First-principles data

Q: What does r2SCAN meta-GGA give for a random mixed crystal of NbxMn1−xB2 (x = 0.25) [P6/mmm]?
A: The formation energy is -0.40 eV/atom.

Task: estimate the HSE06 hybrid DFT result for an Al atom occupying a Mg lattice site in orthorhombic BaMgTe2 [Pnma].
Answer: transition level above valence band (+1/-1) 1.74 eV and transition level below conduction band (+1/-1) 0.21 eV

Task: estimate the HSE06 hybrid DFT result for triclinic CuGeF6(111) surface [P-1] (top layer F, then 2 F, from the bulk band edges).
Answer: ionization energy 10.21 eV

Q: What does HSE06 hybrid DFT give for monoclinic AgOCN(001) surface [P2_1/m] (top layer O, then C and N, from the bulk band edges)?
A: The electron affinity is 3.89 eV.

Q: What does r2SCAN+rVV10 give for VTeS [P3m1]?
A: The net magnetic moment is 0.00 μB/atom.

Task: estimate the r2SCAN with HSE06 band edges result for interstitial H in WMoO6 [Amm2] (in the growth that favours it most).
Answer: formation energy with Fermi level at valence band top (charge +1) -1.96 eV and formation energy with Fermi level at valence band top (charge 0) 0.76 eV

Q: What does r2SCAN+rVV10 give for the (11-3) surface of KHgSbS3 [C2/c] (ending in half a plane of K over S, from the bulk band edges)?
A: The electron affinity is 2.96 eV.

Task: estimate the r2SCAN with HSE06 band edges result for a W atom occupying a Mn lattice site in monoclinic AgMnO4 [P2_1/c].
Answer: transition level above valence band (0/-1) 0.16 eV and transition level below conduction band (0/-1) 1.28 eV

Q: What does DD-RSH-CAM give for a Zr atom occupying an Al lattice site in YAG (Y3Al5O12) [Ia-3d] (16a (0, 0, 0)) (remark: further charges may be stable)?
A: The zero phonon line (hole capture at charge 0) is 7.19 eV, the relaxation energy (hole capture at charge 0) is 1.33 eV, the mean phonon energy (hole capture at charge 0) is 65 meV, the lower bound on the Huang Rhys factor (hole capture at charge 0) is 20.4, the classical barrier to nonradiative capture (hole capture at charge 0) is 6.49 eV and the emission peak if radiative (hole capture at charge 0) is 5.87 eV.

Task: estimate the HSE06 hybrid DFT result for an As atom occupying a Si lattice site in monoclinic K6Si2O7 [P2_1/c].
Answer: transition level above valence band (+1/-1) 3.43 eV and transition level below conduction band (+1/-1) 1.82 eV

Task: estimate the r2SCAN+U result for a random alloy of LaV0.5Cr0.5O3 [P21/c].
Answer: mean nearest neighbour distances (V–O) 2.00 Å and mean nearest neighbour distances (Cr–O) 1.99 Å

Task: estimate the r2SCAN+rVV10 with HSE06 band edges result for O on Bi's site in SrMg2Bi2 [P-3m1].
Answer: emission width at 300 K (hole capture at charge 0) 0.30 eV

Task: estimate the r2SCAN+rVV10 result for rhombohedral K4CdCl6(11-20) surface [R-3c] (top layer 2 K, then 2 Cl).
Answer: tensile surface stress averaged over directions 0.0 N/m

Task: estimate the r2SCAN with HSE06 band edges result for Hf vacancy in half-Heusler HfNiSn [F-43m] (remark: further charges may be stable).
Answer: transition level above valence band (-1/-2) 0.43 eV and transition level below conduction band (-1/-2) 0.03 eV

Task: estimate the r2SCAN meta-GGA result for the Ge–O complex (Ge_Si–O_i) in beta-Si3N4.
Answer: binding energy (positive if they attract) (Ge_Si(0) + O_i(0) → Ge_Si–O_i(0)) 0.01 eV

Task: estimate the r2SCAN meta-GGA result for a neutral Ag vacancy in tetragonal Ag2AlBS4 [I-4] (Wyckoff position 2c at (0, 0.5, 0.25), Ag-rich limit).
Answer: unrelaxed formation energy 1.10 eV

Q: What does r2SCAN meta-GGA give for an electron trapped by its own lattice distortion in cubic GaAl3As4 [P-43m] (remark: no self-trapped carrier was found)?
A: The trapping energy is 0.00 eV.

Task: estimate the r2SCAN+rVV10 with HSE06 band edges result for an Al vacancy in tetragonal Al2SbAs [P-4m2] (remark: further charges may be stable).
Answer: emission width at 300 K (electron capture at charge 0) 0.28 eV

Q: What does r2SCAN+rVV10 with HSE06 band edges give for a S vacancy in orthorhombic Nb2PS10 [P2_12_12] (4c site (0.17, 0.11, 0.6)) (remark: From another starting structure this defect rearranged the whole cell, so a lower form exists, its energies are upper limits, and its levels may be wrong)?
A: The emission width at 300 K (hole capture at charge -1) is 0.19 eV.

Q: What does r2SCAN meta-GGA give for a neutral La vacancy in orthorhombic Li4La3Ge4 [Immm] (Wyckoff 4j, x = 0.5, y = 0, z = 0.37, lanthanum-rich growth)?
A: The formation energy is 3.93 eV.

Q: What does HSE06 hybrid DFT give for half-Heusler TiPtSn(100) surface (top layer TiSn, then Pt, from the bulk band edges)?
A: The electron affinity is 3.46 eV.

Task: estimate the r2SCAN+rVV10 result for orthorhombic Cd4Te3S(110) surface [Pmn2_1] (top layer Te, then Cd and Te, from the bulk band edges).
Answer: ionization energy 5.66 eV

Q: What does r2SCAN+rVV10 with HSE06 band edges give for interstitial O in monoclinic WO(P2O7) [C2/m]?
A: The emission width at 300 K (electron capture at charge +1) is 0.83 eV.

Task: estimate the r2SCAN with HSE06 band edges result for interstitial H in Ti2FePtSb2 [I-42d] (in the growth that favours it most).
Answer: formation energy with Fermi level at valence band top (charge +1) 0.48 eV and formation energy with Fermi level at valence band top (charge -1) 2.93 eV